Computed values

[PBEsol+DMFT] Co2Ni3As2, thin (010)-oriented layer, slab thickness of about 11 Å, surface indexed in the ordered cell: long-time d-shell moment in the paramagnet (maximum over sites) = 1.167 μ_B, maximum instantaneous local moment of a d shell = 1.654 μ_B, quasiparticle mass enhancement factor m*/m_b = 2.683
[PBEsol+DMFT] hexagonal W2N3 (P6_3/mmc), Cr substituting for W (Cr_W), sublattice concentration 1/16: long-time d-shell moment in the paramagnet (maximum over sites) = 0.362 μ_B, maximum instantaneous local moment of a d shell = 1.865 μ_B
[PBEsol+DMFT] monoclinic RbCrSnSe4 (Pm), neutral vacant Se site (Va_Se) (site 3 of 4), 28-atom simulation cell: long-time d-shell moment in the paramagnet (maximum over sites) = 3.541 μ_B, maximum instantaneous local moment of a d shell = 3.720 μ_B
[PBEsol+DMFT] tetragonal MoSi (P4/nmm), neutral Si-on-Mo antisite (Si_Mo), 32-atom simulation cell: long-time d-shell moment in the paramagnet (maximum over sites) = 0.080 μ_B, maximum instantaneous local moment of a d shell = 1.723 μ_B
[PBEsol+DMFT] defect chalcopyrite MnGa2Se4, Ge substituting for Ga (Ge_Ga) (site 2 of 2), doped with 10% germanium: long-time d-shell moment in the paramagnet (maximum over sites) = 4.794 μ_B, maximum instantaneous local moment of a d shell = 4.816 μ_B
[PBEsol+DMFT] orthorhombic Sc7Co2S2 (Imm2), (010) surface plane, 6.8 Å thin film: long-time d-shell moment in the paramagnet (maximum over sites) = 0.090 μ_B, maximum instantaneous local moment of a d shell = 1.378 μ_B, quasiparticle mass enhancement factor m*/m_b = 1.034
[PBEsol+DMFT] tetragonal MnRuSe2 (P-4m2): long-time d-shell moment in the paramagnet (maximum over sites) = 2.870 μ_B, maximum instantaneous local moment of a d shell = 3.263 μ_B
[PBEsol+DMFT] ReMoVSe5Te (Cm): long-time d-shell moment in the paramagnet (maximum over sites) = 0.000 μ_B, maximum instantaneous local moment of a d shell = 1.846 μ_B